Calculated properties

r2SCAN gives an O atom (neighbours Ga at 1.87 Å (which has 4 O), Ga at 1.92 Å (4 O), Ga at 1.92 Å (4 O); 2.65 Å from the defect) at an O vacancy holding one H (charge +1; as H on metal; the missing O was bonded to 2 In and 2 Ga; nearest metals Ga at 2.1 Å, In at 2.2 Å, In at 2.2 Å, Ga at 2.4 Å and In at 3.5 Å) in non-crystalline In–Ga–Zn oxide with [In]:[Ga]:[Zn] = 3:2:1 (remark: not checked against measurements; a learned potential made the glass; without the cell's charged background, about 0.2 eV higher per unit of positive charge; with the core hole its sign may differ) an initial-state contribution to the O 1s binding energy shift from the average over O atoms in the defect-free film of 0.91 eV and a ΔEB(O 1s, initial state) with respect to the same site in the defect-free cell of 0.46 eV.